Computed values

According to PBE0-D3(BJ)//ωB97X-D3(BJ), gaseous CoEt(CO)3 (name: tricarbonyl(ethyl)cobalt) (remark: not checked against measurements; the double hybrid and the other functionals disagree) has a vertical IP of 7.67 eV, an adiabatic ionization potential of 7.05 eV and an adiabatic EA (anion rearranges during geometry optimization) of 1.37 eV.

At the B2GP-PLYP-D3(BJ)//ωB97X-D3(BJ) level, gaseous SnF2(NH2)2 (name: diamidodifluorotin) (remark: not checked against measurements) shows a vertical IP of 10.80 eV, an adiabatic ionization potential of 9.65 eV, an E(neutral) − E(anion) with both at the neutral equilibrium geometry of 0.16 eV, an adiabatic electron affinity (AEA) of 1.15 eV and a vertical detachment energy (VDE) of the anion of 2.60 eV.

According to B2GP-PLYP-D3(BJ)//ωB97X-D3(BJ), gaseous GaMe2(AsH3) (name: (arsine)dimethylgallium) (remark: not checked against measurements) has a vertical IP of 6.14 eV, an adiabatic ionization potential of 5.20 eV, an E(neutral) − E(anion) with both at the neutral equilibrium geometry of 0.38 eV, an adiabatic electron affinity (AEA) of 0.89 eV and a vertical detachment energy (VDE) of the anion of 1.21 eV.

At the r2SCAN-D4//ωB97X-D3(BJ) level, gaseous SiH3(Me-amd) (name: (N,N'-dimethylacetamidinato)silane) (remark: not checked against measurements) shows a vertical IP of 7.93 eV and an adiabatic ionisation potential (AIP) for forming the rearranged cation of 7.07 eV.